DFT results

At the DD-PBE0 on HSE06 geometries level, a missing Zr atom in monoclinic ZrO₂ in P2₁/c (charge -1, spin 1/2, about C1 symmetry, nucleus: Zr with 7 O at 2.03 to 2.29 Å, 3.13 Å from the atom with the most spin) (remark: the state is in doubt; the isotropic part is numerically unsure by about 3 MHz; the isotropic part lacks core polarization) shows an isotropic ⁹¹Zr hyperfine coupling a of 3.30 MHz.